{"formula": "ordered Zr0.75Hf0.25Sb0.5As0.5", "sg": "P-6m2", "xc": "rMS-RPBEl", "density of states within about 0.4 eV of the Fermi level [states/eV per atom]": 0.298}
{"formula": "Cu4PdSn", "sg": "F-43m", "xc": "r²SCAN", "density of states within about 0.2 eV of the Fermi level [states/eV per atom]": 0.471}
{"formula": "Sr3ZnO4", "sg": "Amm2", "case": "on the lattice of Ba3ZnO4", "xc": "GW (G₀W₀@r2SCAN)", "calculated smallest direct gap [eV]": 3.062, "median energy of the optical transitions [eV]": 8.558}
{"formula": "B2GeMgO6", "sg": "R-3", "xc": "PBEsol", "volume [Å³/atom]": 8.7}
{"formula": "AlMo4Sn", "sg": "I422", "xc": "r2SCAN+SOC", "density of states within about 0.2 eV of the Fermi level [states/eV per atom]": 0.840}
{"formula": "Mg2Cd2S3Se", "sg": "R3m", "case": "on the lattice of Mg2Zn2S3Se", "xc": "PBEsol+D3", "hole mass (harmonic mean over directions) [m_e]": 0.473}
{"formula": "Cu2S4SiSr", "sg": "I-42m", "xc": "LDA", "mean electron mass [m_e]": 0.48}
{"formula": "PdPbCl6", "sg": "R-3m", "xc": "LDA", "calculated band gap [eV]": 0.60}
{"formula": "LaO6Sr2Ta", "sg": "R-3", "xc": "PBEsol", "shear modulus (Hill average) [GPa]": 47.75, "Young's modulus (Hill average) [GPa]": 127.5, "elastic constant C11 [GPa]": 231.3, "elastic constant C12 [GPa]": 114.0, "elastic constant C13 [GPa]": 74.67}
{"formula": "HfS2TaTe2", "sg": "P3m1", "xc": "RPA@r2SCAN", "energy of formation [eV/atom]": -1.03}
{"formula": "Au3CuO8Rb4", "sg": "Cm", "xc": "PBEsol", "mean electron mass [m_e]": 2.39}
{"formula": "Ag2Au5V", "sg": "I4/mmm", "xc": "HSE06", "remark": "doubtful: it includes the strain energy of another functional's geometry", "energy of formation [eV/atom]": -0.10}
{"formula": "NNiPtRu2", "sg": "P4/mmm", "case": "under an applied pressure of 10 GPa", "xc": "HSE06", "volume [Å³/atom]": 11.6}
{"formula": "PdSb2Sc", "sg": "P4/nmm", "xc": "r²SCAN", "density of states within about 0.4 eV of the Fermi level [states/eV per atom]": 0.562}
{"formula": "ordered Zr0.5Ti0.5Ag4", "sg": "C2/m", "xc": "HSE06", "energy of formation [eV/atom]": 0.05}
{"formula": "In3NiRh2Y3", "sg": "P-62m", "xc": "PBEsol+DMFT", "largest lasting moment of a d shell in the paramagnet [μB]": 0.050, "largest instantaneous moment of a d shell [μB]": 1.166, "mass enhancement of the quasiparticles": 1.073}
{"formula": "Cd4Fe3Ru", "sg": "P4/mmm", "xc": "PET-OMat-S (machine-learned potential)", "remark": "doubtful: the cell is unstable against strain in DFT", "elastic constant C11 [GPa]": 87.37, "elastic constant C12 [GPa]": 121.3, "elastic constant C13 [GPa]": 86.86, "elastic constant C33 [GPa]": 152.8, "elastic constant C44 [GPa]": 56.28}
{"formula": "AgCl6FrKLu", "sg": "F-43m", "xc": "SCAN", "volume [Å³/atom]": 29.2}
{"formula": "Ag4Cu4Ir", "sg": "I4/mmm", "xc": "PBEsol", "density of states within about 0.2 eV of the Fermi level [states/eV per atom]": 0.414, "shear modulus (Hill average) [GPa]": 46.47, "Young's modulus (Hill average) [GPa]": 127.0, "elastic constant C11 [GPa]": 260.5, "elastic constant C12 [GPa]": 84.41, "elastic constant C13 [GPa]": 133.6}
{"formula": "AlAuGeSe4", "sg": "I-4", "case": "fixed AuAlSiSe4 cell", "xc": "HSE06", "remark": "doubtful", "hole mass (harmonic mean over directions) [m_e]": 0.320}
{"formula": "GaSc3", "sg": "P63/mmc", "xc": "PBEsol", "energy of formation [eV/atom]": -0.35}
{"formula": "TiCd3", "sg": "Pmmn", "xc": "r²SCAN", "density of states within about 0.2 eV of the Fermi level [states/eV per atom]": 0.879}
{"formula": "CoGaS8W4", "sg": "F-43m", "xc": "PBEsol+DMFT", "largest lasting moment of a d shell in the paramagnet [μB]": 0.591, "largest instantaneous moment of a d shell [μB]": 1.385, "mass enhancement of the quasiparticles": 1.286}
{"formula": "C2P2Ti3V", "sg": "P-6m2", "case": "P-6m2 ordering, 15% unlike pairs", "xc": "rev-vdW-DF2", "density of states within about 0.4 eV of the Fermi level [states/eV per atom]": 0.446}